Calculated properties

The reaction As-Se + HCl → As-Cl + H-Se of one molecule with one As-Se bond in As2Se3 with an amorphous structure (transition state for attack on a representative 2.41 Å As–Se bond, attacked As coordinated by 3 Se, leaving Se by 2 As at 93° to that bond) was studied in r2SCAN+rVV10 (remark: a learned potential made the glass; the highest of 2 saddles), where its Bader charge on As at the site of attack equals 0.54 e, its q_Bader(leaving Se) equals -0.23 e, its Bader charge of the chlorine from the molecule equals -0.54 e and its Bader charge on the transferred H atom equals 0.24 e.